Computed values

Calculations on a Σ9(221) grain boundary in Cu with substitutional S at the tight site in a 2-fold supercell with PET-MAD (a learned potential) yield a segregation energy per defect of 0.149 eV, a boundary energy of 0.938 J/m² and an excess volume of 0.583 Å.
With r2SCAN meta-GGA, we obtain for a Σ19(116) grain boundary in Cu with its roomy atom taken out a segregation energy per defect of -0.177 eV, a boundary energy of 1.21 J/m² and an excess volume of 0.541 Å.
Calculations on a (11-24) grain boundary in ruthenium with sulfur occupying interstitial position 1 with PET-MAD (a learned potential) yield a segregation energy per defect of -1.82 eV and an excess volume of 0.565 Å.
Calculations on a (20-21) boundary between ruthenium grains with interstitial oxygen impurities in cavities 1 and 2 with PET-MAD (a learned potential) yield a segregation energy per defect of -1.30 eV, a boundary energy of -0.915 J/m² and an excess volume of 0.685 Å.
With r2SCAN meta-GGA, we obtain for a Σ11(113) copper grain boundary with oxygen segregated to interstices 1 and 2 a segregation energy per defect of -0.818 eV, a boundary energy of -2.12 J/m², an excess volume of 1.75 Å and a specific resistance of 1.437 fΩ m².
Calculations on a (10-11) grain boundary in ruthenium with carbon occupying interstitial position 3 with PET-MAD (a learned potential) yield a segregation energy per defect of -0.456 eV, a boundary energy of -0.155 J/m² and an excess volume of 0.436 Å.
With PET-MAD (a learned potential), we obtain for a Σ3 (110) twist grain boundary in Cu with C at interstitial site 1 a segregation energy per defect of -0.306 eV, a boundary energy of 0.587 J/m² and an excess volume of 0.338 Å.
With r2SCAN meta-GGA, we obtain for the Σ13(320) boundary of Mo with S segregated to both interstitial position 3 and the compact substitutional site a segregation energy per defect of -2.03 eV, a boundary energy of 0.148 J/m², an excess volume of 0.920 Å and a specific resistance of 1.221 fΩ m².
Calculations on a Σ3(111) grain boundary in Mo with O in hole 2, in a 2-fold cell with PET-MAD (a learned potential) yield a segregation energy per defect of -2.13 eV, a boundary energy of 0.807 J/m² and an excess volume of 0.317 Å.
With r2SCAN meta-GGA, we obtain for the C-segregated Σ3(112) Mo GB (2-fold cell, interstitial site 1) a segregation energy per defect of -1.56 eV, a boundary energy of -0.346 J/m², an excess volume of 0.327 Å and a specific resistance of 0.7852 fΩ m².
With r²SCAN (relaxing), we obtain for the Ru (20-21) GB containing a vacancy at its loose site a segregation energy per defect of -0.638 eV, a boundary energy of 2.51 J/m², an excess volume of 0.653 Å and a specific resistance of 0.8106 fΩ m².
With PET-MAD (a learned potential), we obtain for the Cu Σ11(113) grain boundary with O at interstitial site 1 and C substituted at the loose site a segregation energy per defect of -0.859 eV, a boundary energy of -2.26 J/m² and an excess volume of 2.26 Å.
Calculations on a (10-11) grain boundary in ruthenium doped substitutionally with chlorine at the site of small local atomic volume with r2SCAN meta-GGA yield a segregation energy per defect of -1.84 eV, an excess volume of 1.06 Å and a specific resistance of 0.7223 fΩ m².